Simulation summary

Ni₄La₂GeP₃ (space group #115) / DFT-r2SCAN / La 5d partial density of states at the Fermi level per eV per La atom 0.41 / La 4f partial density of states at the Fermi level per eV per La atom 0.091 / Ni 3d partial density of states at the Fermi level per eV per Ni atom 0.62 / Ge 4s partial density of states at the Fermi level per eV per Ge atom 0.092 / Ge 4p partial density of states at the Fermi level per eV per Ge atom 0.24 / P 3p partial density of states at the Fermi level per eV per P atom 0.33
ZrSeI (space group #59) / r2SCAN+rVV10 / Zr 4d partial density of states at the Fermi level per eV per Zr atom 0.90 / Se 4p partial density of states at the Fermi level per eV per Se atom 0.12 / I 5p partial density of states at the Fermi level per eV per I atom 0.085